DFT results

We ran r²SCAN+U on FeLiF4 (space group P2_1/c) and found that its magnetization M is 0.00 μB per atom.

We ran r2SCAN on pyrochlore V2Y2O7 and found that its magnetization M is 0.18 μB per atom.

When TiAlCaN3 (space group Cc) is calculated with PBEsol, the magnetization M is 0.00 μB per atom.

When BaCoS2O8 (space group P4/ncc) is calculated with r²SCAN+U (remark: the magnetic order is undecided), the magnetization M is 0.00 μB per atom.

We ran r²SCAN+rVV10 on Cd5OS4 (space group I-4m2) and found that its magnetization M is 0.00 μB per atom.

When AgAl2P5 (space group I-42m) is calculated with HSE06+D3, the magnetization M is 0.00 μB per atom.

We ran r2SCAN on RuWB6 (space group Imm2) and found that its magnetization M is 0.00 μB per atom.

When Pt4Ge3Bi2Te3 (space group R3) is calculated with r²SCAN+rVV10, the magnetization M is 0.00 μB per atom.